Computed values

U2Co2Al [P4/mbm] / r2SCAN / ρ 12.01 g/cm³ / energy relative to competing phases 118 meV/atom / atomization energy per atom 4.94 eV/atom / electronic density of states at the Fermi level N(E_F) 0.83 per eV per atom; vs observed: density 11.85 g/cm³ (U3Si2 type, X-ray density)